Simulation summary

1. CuB₂C₈N₈, sheet: r2SCAN+D4 formation energy per atom 0.34 eV/atom
2. In₃Zn₆Y₂LaMg₃ [C2]: vdW-DF-cx N(E) within ~0.4 eV of EF 0.500 states/eV per atom
3. Al₅Cu₃NiCo(110) surface [P4mm], 4.1 Å film: DFT (r2SCAN) calculated VBM–CBM gap 0.00 eV
4. MnNaRb₂F₆ [I4/mmm]: DFT (PBEsol) calculated largest spacing between adjacent energy levels near the Fermi level 1.328 eV, calculated ε(lowest unoccupied) − ε(highest occupied) 0.573 eV
5. SrBa₃(112̄0) surface [P6̄m2], 4.3 Å film: hybrid DFT (HSE06) calculated VBM–CBM gap 0.00 eV
6. SnS(100) surface [I4/m], 11.1 Å film: MS0 (remark: doubtful: it includes the strain energy of another functional's geometry) specific surface energy 0.06 J/m²
7. Ag₂Au₃Ba₃ [Cmcm]: r2SCAN+D3(BJ)-ATM formation energy per atom -0.60 eV/atom
8. NbMo₂TiSe₈ [Pmm2]: r2SCAN+rVV10 lattice parameter along the a axis 3.380 angstrom, b-axis lattice constant 12.87 angstrom, length of lattice vector c 5.892 angstrom